CsKAs (P6<sub>3</sub>/mmc) | a fit to the RPA's screening (on r2SCAN's bands) | range-separation parameter μ 1.08 Å⁻¹
Ba<sub>2</sub>Sr<sub>2</sub>AsPH<sub>2</sub> (P2<sub>1</sub>/m) | a fit to the RPA's screening (on r2SCAN's bands) | range-separation parameter μ 1.17 Å⁻¹